Calculated properties

r²SCAN run on hydrogen interstitial in melt-quenched amorphous InGaZnO₄ (270 K/ps), charge state -1, H bonded to Zn (1.59 Å) and In (1.83 Å), closest O 2.53 Å away from H (remark: a learned potential made the glass; this method's wavenumbers just missed their lab check) finished: wavenumber of the stiffest harmonic H mode = 1937 cm-1, Bader charge of H = -0.43 e